rev-vdW-DF2 predicts that adsorbed C on the stepped (10-15) face of Ru (carbon coverage of 1.0 nm⁻², most stable position) has a C vib. freq. (fixed host, min. of 3 modes) of 342 cm^-1, a ν_mid(C) (middle of 3 modes, fixed host) of 470 cm^-1 and a C local vibrational mode (LVM) frequency, highest of three, host frozen of 499 cm^-1.